First-principles data

Within rev-vdW-DF2, an ordered monolayer of the phosphonic acid C2H7O3P (R-PO(OH)2 → RPO3H* + ½ H2, R = ethyl) on clean Al(111) (2-molecule cell, 4.15 molecules/nm²) (remark: this kind of calculation missed its lab check; such changes were mostly too negative; a thicker slab binds a little more weakly) is found to have a work-function modification Δϕ due to the coating of -1.85 eV.

Within r²SCAN+rVV10, initially bare rutile GeO2(110), after replacing 0.9 O per nm² by 2 F each (1.07 nm² cell) (remark: sensitive to the slab's thickness) is found to have a nbb,broken per simulation cell of 0.

Within r²SCAN, a Ga atom (with a share of the trapped electrons; neighbours O at 1.86, 1.86 and 1.91 Å; nearest metal Ga at 2.40 Å; 1.43 Å from the defect) at an O vacancy (charge 0; the missing O was bonded to 3 Ga; nearest metals Ga at 1.4 Å, Ga at 1.6 Å, Ga at 2.6 Å, Ga at 3.3 Å and Ga at 3.3 Å) in amorphous gallium zinc oxide with an atomic Ga:Zn ratio of 5:1 (remark: such values missed their lab check; a learned potential made the glass; includes a lasting rearrangement of the glass) is found to have a nuclear quadrupole coupling constant C_Q of ⁷¹Ga of -25.3 MHz and a quadrupolar asymmetry parameter ηQ of 0.75.

A Zn atom (bonded to 4 O; to 5 O without the defect; 3.64 Å from the defect) at an O vacancy (charge +2; the missing O was bonded to 1 In, 1 Ga and 1 Zn; nearest metals Ga at 1.8 Å, Zn at 2.1 Å, In at 2.4 Å, Zn at 3.3 Å and In at 3.4 Å) in amorphous oxide with a metal composition of In:Ga:Zn = 5:1:3 was studied in LAK on r²SCAN geometries (remark: such values missed their lab check; a learned potential made the glass), where its ⁶⁷Zn quadrupole coupling constant (C_Q) equals 25.7 MHz.

Within HSE, the hydrogen–aluminum complex (Hᵢ–Al(Zr)) in HfZrO₄ (hafnium zirconium oxide) (Pc) (polar orthorhombic phase, Hf and Zr in alternate (001) planes, charge -1, spin 1/2, about C1 symmetry, nucleus: H with 1 O at 0.98 Å and 1 Hf at 2.40 Å, part of the defect, 2.73 Å from the atom with the most spin) (remark: this charge is never the stable one) is found to have an isotropic component of the ¹H hyperfine tensor of 17.7 MHz, a ¹H anisotropic hyperfine constant b (A∥ = a + 2b) of 2.06 MHz, a net unpaired spin inside the atomic Voronoi polyhedron of 0.009 electrons and a PAW-sphere s spin population of the atom of 0.004 electrons.

Within r²SCAN, an O atom (bonded to 1 In and 3 Zn; 3.72 Å from the defect) at interstitial H (charge -1; as a hydroxyl; nearest metals Zn at 2.3 Å, Zn at 2.4 Å, Zn at 2.5 Å, Zn at 2.5 Å and Zn at 2.5 Å) in amorphous indium zinc oxide with an atomic In:Zn ratio of 1:3 (remark: such values missed their lab check; a learned potential made the glass; it may ionize in a larger cell; metals trap two of the electrons, and in HSE06 such forms are almost never as stable as charge +1) is found to have a nuclear quadrupole coupling constant C_Q of ¹⁷O of 2.81 MHz and a quadrupolar asymmetry parameter ηQ of 0.52.

Within r²SCAN ΔSCF, a Ga atom (with a share of the trapped electrons; neighbours O at 1.90, 1.98 and 2.07 Å; nearest metal Zn at 2.58 Å; 1.57 Å from the defect) at an O vacancy holding one H (charge -1; as H on metal; the missing O was bonded to 1 In, 1 Ga and 1 Zn; nearest metals Ga at 1.6 Å, Zn at 1.7 Å, In at 2.5 Å, Zn at 3.2 Å and Ga at 3.2 Å) in amorphous oxide with a metal composition of In:Ga:Zn = 1:2:1 (remark: not checked against measurements; a learned potential made the glass; metals trap two of the electrons, and in HSE06 such forms are almost never as stable as charge +1; without the cell's charged background, about 0.2 eV higher per unit of positive charge) is found to have a Ga 2p binding energy relative to the average for gallium in the defect-free film of -0.51 eV.

a V_Si-2H complex near the Si₃N₄/Si(001) interface (depth in Si = 1.2 Å, relative to interface 1) was studied in HISS (remark: one site in one model; one charge is only metastable; includes a wider rearrangement of the stack; the same calculation in HSE06 missed its lab check), where its trap energy ET − EV for the +2/+1 transition, referenced to the Si valence band equals -0.49 eV, its trap energy ET − EV for the +2/0 transition, referenced to the Si valence band equals -0.64 eV, its trap energy ET − EV for the +1/0 transition, referenced to the Si valence band equals -0.80 eV, its trap energy ET − EV for the 0/-1 transition, referenced to the Si valence band equals 2.19 eV and its trap energy ET − EV for the 0/-2 transition, referenced to the Si valence band equals 2.02 eV.